Calculated properties

harmonic transition-state theory on rev-vdW-DF2 predicts that *MoNCl4 + *H → *MoNCl3 + *HCl over Mo/N-terminated β-phase Mo2N(001) (remark: this method missed its lab check on barriers; the saddle is only one stage's, and another may be higher; DFT didn't follow the whole path; the saddle is mainly another motion than the bond's breaking) has a log10 of the forward rate constant in s⁻¹ at 200 °C, per site at unit coverages of -13.2, a log10 of the forward rate constant in s⁻¹ at 300 °C, per site at unit coverages of -8.5, a log10 of the forward rate constant in s⁻¹ at 400 °C, per site at unit coverages of -5.2 and a lg(k_rev/s⁻¹) at 300 °C, site-normalised, unit coverages of -1.3.
r2SCAN ΔSCF on HSE06 geometries gives a Si atom (bonded to 2 O at 1.65 to 1.67 Å, 1 N at 1.77 Å and 1 Si at 2.32 Å; 1.5 Å from the defect's centre; 2.4 Å into the amorphous SiO2 from the interface at the Si face (0001) of 4H-SiC) at an O vacancy (charge 0; 3.0 Å into the amorphous SiO2 from the interface at the Si face (0001) of 4H-SiC) in a stack of SiO2/4H-SiC structure (polar faces) after nitridation (remark: atoms' shifts narrowly missed their lab check; one small model of the interface; the frozen core made Si's shifts 12% too large in test molecules) a Si 2p core-level shift relative to the same atom in the defect-free structure of -1.01 eV.
vdW-DF2 predicts that monomeric trimethylaluminum on bare Pt(111) (coverage 0.94 per nm², reacted: split into AlCH3 (on Pt) and 2 × CH3 (on Pt), 2 Al-C bonds opened) (remark: the same calculation in r2SCAN+rVV10 missed its lab check; counts from the monomer, though the vapour can be largely dimers; other products may be lower) has an adsorption energy of the reacted state relative to the gas-phase molecule (negative if exothermic) of -2.68 eV.
rev-vdW-DF2 gives the reaction Al(N(CH3)2)(CH3)2* → Al(N(CH3)2)(CH3)* + CH3* on Al/Sc-terminated Al3Sc(111) a r(Al···C) of the scissile bond in the transition structure of 2.46 angstrom, an imaginary frequency of the transition state (magnitude, rigid slab) of 161 cm^-1 and a ΔE_ZPE‡ for the forward reaction of -0.04 eV.